Calculated properties

With BEEF-vdW on rev-vdW-DF2 geometries, we obtain for an ordered monolayer of the carboxylic acid C12H24O2 (R-COOH → RCOO* + H*, R = undecyl, H* on a surface anion) on clean (111) facet of Cu2O (coverage 3.23 molecules nm⁻², 1 per surface cell) (remark: this kind of calculation missed its lab check; such changes were mostly too negative; a non-stoichiometric surface may be more stable; protons moved, so the layer isn't quite the equation's product; includes a rearrangement of the surface) a ΔΦ (vacuum level shift, no band bending) of -1.28 eV. Calculations on an ordered monolayer of the thiol C7H8S (R-SH → RS* + ½ H2, R = benzyl) on pristine W(110) (coverage 3.54 molecules nm⁻², 1 per surface cell) with BEEF-vdW on rev-vdW-DF2 geometries (remark: this kind of calculation missed its lab check; such changes were mostly too negative) yield a work function difference (coated minus uncoated) of -1.55 eV. With r2SCAN+rVV10 on rev-vdW-DF2 geometries, we obtain for an ordered monolayer of the phosphonic acid C11H25O3P (R-PO(OH)2 → RPO3H* + H*, R = undecyl, H* on a surface anion) on anatase-type TiO2 with a clean exposed (101) plane (coverage 2.58 molecules nm⁻², 1 per surface cell) (remark: this kind of calculation missed its lab check; such changes were mostly too negative) a ΔΦ (vacuum level shift, no band bending) of -1.29 eV. With r2SCAN+rVV10 on rev-vdW-DF2 geometries, we obtain for an ordered monolayer of the phosphonic acid C11H25O4P (R-PO(OH)2 → RPO3H* + ½ H2, R = 11-hydroxyundecyl) on pristine Mo(110) (coverage 4.09 molecules nm⁻², 2 per surface cell) (remark: this kind of calculation missed its lab check; such changes were mostly too negative) a work function difference (coated minus uncoated) of -2.01 eV. Calculations on an ordered monolayer of the phosphonic acid C18H39O3P (R-PO(OH)2 → RPO3H* + ½ H2, R = octadecyl) on pristine Cu(100) (coverage 4.51 molecules nm⁻², 2 per surface cell) with BEEF-vdW on rev-vdW-DF2 geometries (remark: this kind of calculation missed its lab check; such changes were mostly too negative) yield a work function difference (coated minus uncoated) of -0.67 eV. With BEEF-vdW on rev-vdW-DF2 geometries, we obtain for an ordered monolayer of the thiol C12H26S (R-SH → RS* + H*, R = dodecyl, H* on a surface anion) on bare rutile SnO2(110) (coverage 3.11 molecules nm⁻², 2 per surface cell) (remark: this kind of calculation missed its lab check; sensitive to the slab's thickness; such changes were mostly too negative) a ΔΦ (vacuum level shift, no band bending) of -1.36 eV. With rev-vdW-DF2, we obtain for an ordered monolayer of the alcohol C8H18O (R-OH → RO* + H*, R = octyl, H* on a surface anion) on bare α-Al2O3(0001) (5.11 molecules per nm², 1 per cell) (remark: this kind of calculation missed its lab check; such changes were mostly too negative) a ΔΦ (vacuum level shift, no band bending) of 1.16 eV. With rev-vdW-DF2, we obtain for an ordered monolayer of the thiol C10H5F17S (R-SH → RS* + H*, R = 1H,1H,2H,2H-perfluorodecyl, H* on a surface anion) on bare monoclinic HfO2(001) (3.79 molecules per nm², 1 per cell) (remark: this kind of calculation missed its lab check; such changes were mostly too negative) a ΔΦ (vacuum level shift, no band bending) of 0.35 eV. With BEEF-vdW on rev-vdW-DF2 geometries, we obtain for an ordered monolayer of the phosphonic acid C7H9O3P (R-PO(OH)2 → RPO3H* + H*, R = benzyl, H* on a surface anion) on bare wurtzite ZnO(10-10) (coverage 2.98 molecules nm⁻², 1 per surface cell) (remark: this kind of calculation missed its lab check; such changes were mostly too negative) a ΔΦ (vacuum level shift, no band bending) of -0.23 eV. With BEEF-vdW on rev-vdW-DF2 geometries, we obtain for an ordered monolayer of the thiol C18H38S (R-SH → RS* + ½ H2, R = octadecyl) on bare Ir(111) (5.24 molecules per nm², 1 per cell) (remark: this kind of calculation missed its lab check; such changes were mostly too negative) a work function difference (coated minus uncoated) of -2.16 eV. Calculations on an ordered monolayer of the phosphonic acid C12H24F3O3P (R-PO(OH)2 → RPO3H* + H*, R = 12,12,12-trifluorododecyl, H* on a surface anion) on clean (001) surface of monoclinic WO3 (coverage 1.84 molecules nm⁻², 1 per surface cell) with optB88-vdW on rev-vdW-DF2 geometries (remark: this kind of calculation missed its lab check; such changes were mostly too negative; protons moved, so the layer isn't quite the equation's product) yield a ΔΦ (vacuum level shift, no band bending) of -0.97 eV. Calculations on an ordered monolayer of the alkene C14H28 (Ge-H* + R-CH=CH2 → Ge-CH2CH2R*, R = dodecyl) on dimerized Ge(100)-(2×1) with each dimer atom's dangling bond saturated by one H (coverage 3.13 molecules nm⁻², 1 per surface cell) with BEEF-vdW on rev-vdW-DF2 geometries (remark: this kind of calculation missed its lab check; such changes were mostly too negative) yield a ΔΦ (vacuum level shift, no band bending) of -0.70 eV.